Calculated properties

As on Si's site next to Zn on Si's site in diamond cubic Si in Fd-3m (charge 0, spin 1/2, about Cs symmetry, nucleus: Si with 4 Si at 2.36 to 2.37 Å, 3.83 Å from the atom with the most spin, mean of 2 alike) was studied in PBEsol on HSE06 geometries, where its spin-up minus spin-down electron count in the atom's Voronoi cell equals 0.026 electrons.
Mg_{Si} in beta-N4Si3 in P6_3/m, no. 176 (charge 0, spin 1, about Cs symmetry, nucleus: Mg with 4 N at 1.91 to 2.02 Å, part of the defect, 1.98 Å from the atom with the most spin) was studied in HSE06, where its spin-up minus spin-down electron count in the atom's Voronoi cell equals -0.002 electrons, its atomic s spin population ρs (PAW sphere) equals -0.003 electrons, its site-projected net spin of p character (PAW sphere) equals -0.003 electrons and its atomic d spin population ρd (PAW sphere) equals 0.001 electrons.
Within HSE06, Ir_{i} in quartz (O2Si) in P3_221, no. 154 (charge +1, spin 1, about C2 symmetry, nucleus: Ir with 2 O at 2.08 Å, part of the defect and with the most spin) is found to have a spin-up minus spin-down electron count in the atom's Voronoi cell of 1.693 electrons, an atomic s spin population ρs (PAW sphere) of 0.677 electrons, a site-projected net spin of p character (PAW sphere) of 0.006 electrons and an atomic d spin population ρd (PAW sphere) of 1.388 electrons.
Si_{Hf} in m-HfO2 (charge +1, spin 1/2, about C1 symmetry, nucleus: Hf with 7 O at 2.02 to 2.39 Å, 2.07 Å from the atom with the most spin) was studied in DD-PBE0 on HSE06 geometries, where its spin-up minus spin-down electron count in the atom's Voronoi cell equals -0.014 electrons.
Ta_{i} in 4H-CSi (4H polytype, charge 0, spin 1/2, about C3v symmetry, nucleus: Ta with 6 C at 2.19 to 2.36 Å and 6 Si at 2.25 to 2.48 Å, part of the defect and with the most spin) was studied in HSE06, where its spin-up minus spin-down electron count in the atom's Voronoi cell equals 0.380 electrons, its atomic s spin population ρs (PAW sphere) equals 0.054 electrons, its site-projected net spin of p character (PAW sphere) equals 0.001 electrons and its atomic d spin population ρd (PAW sphere) equals 0.357 electrons.
A vacancy of Ga next to a vacancy of P in zinc-blende GaP in F-43m (charge +2, spin 1, about Cs symmetry, nucleus: P with 4 Ga at 2.36 to 2.37 Å, 3.87 Å from the atom with the most spin) was studied in DD-PBE0 on HSE06 geometries, where its spin-up minus spin-down electron count in the atom's Voronoi cell equals 0.039 electrons.
Within HSE06, N_{O} in rutile O2Sn (charge +1, spin 1, about Cs symmetry, nucleus: Sn with 6 O at 2.05 to 2.10 Å, 4.83 Å from the atom with the most spin) (remark: this charge is never the stable one) is found to have a spin-up minus spin-down electron count in the atom's Voronoi cell of 0.000 electrons, an atomic s spin population ρs (PAW sphere) of -0.001 electrons and an atomic d spin population ρd (PAW sphere) of 0.001 electrons.